First-principles data

1. Sb2SSeTe, neutral Se monovacancy (V_Se) in a sheet, 20 atoms per supercell, pure elements as reference: DFT (LDA) (remark: doubtful: it includes the strain energy of another functional's geometry) energy of formation 1.46 eV
2. RbCuCl3 (C2/c, #15), neutral Rb monovacancy (V_Rb), 40 atoms per supercell, pure elements as reference: DFT-r2SCAN energy of formation 5.18 eV
3. TiPdIn (P63/mmc, #194), neutral Pd-on-Ti antisite defect (Pd_Ti), 36 atoms per supercell, pure elements as reference: MACE-MPA-0 (machine-learned potential) energy of formation -0.30 eV
4. Zr5Sb3 (P63/mcm), neutral Sb interstitial, 48-atom cell, Sb-rich: SCAN+rVV10 (remark: doubtful: it includes the strain energy of another functional's geometry) energy of formation -1.91 eV
5. Sr4Zn (Pm-3m, #221), neutral Zn monovacancy (V_Zn), 35-atom supercell, Sr-rich conditions: DFT-PBEsol energy of formation 0.03 eV
6. Mg6NiO8 (Fm-3m, #225), neutral Mg monovacancy (V_Mg), 30 atoms per supercell, pure elements as reference: r2SCAN+rVV10 energy of formation 9.32 eV
7. Sr4CaAl9 (R-3m, #166), neutral Ca-on-Sr antisite defect (Ca_Sr) (14-fold site), 28 atoms per supercell, pure elements as reference: r2SCAN+D3(BJ) energy of formation -0.05 eV
8. NbSe2I2, neutral Se monovacancy (V_Se) (site 1 of 2) in a sheet, 30 atoms per supercell, pure elements as reference: DFT-r2SCAN energy of formation 0.46 eV